1. 4H-carborundum, vacancy-oxygen pair (V<sub>C</sub>–O<sub>C</sub>), 4H polytype, charge +1, spin 1/2, on the hexagonal site of C and the quasi-cubic site of C, about Cs symmetry, nucleus: C with 4 Si at 1.87 to 1.90 Å, 1.87 Å from the atom with the most spin, mean of 2 alike: hybrid DFT (HSE06) ¹³C hyperfine tensor eigenvalue with the smallest absolute value 20.2 MHz, principal ¹³C hyperfine coupling constant of intermediate magnitude 20.4 MHz, ¹³C hyperfine principal value A<sub>zz</sub> (largest in magnitude) 36.4 MHz, core-polarization contribution to the ¹³C isotropic hyperfine coupling constant -5.17 MHz